Simulation summary

At the r²SCAN level, Al3Ni2Eu2 (C2/m, No. 12) shows a 3p orbital population per Al atom (occupied states) of 2.2 and an occupied Al 3p band centre relative to EF of -2.82 eV.